Compound  Symmetry  Method  Remark  Result  observed
LiNO2  Amm2  LAK  -  formation energy -0.89 eV per atom  LiNO2 (phase not stated): formation enthalpy -372.4 kJ/mol (298 K)
monoclinic ordered Ta0.25Nb0.75B  #8  PBEsol  without LO-TO splitting  top zone-centre optical mode 637 cm^-1  -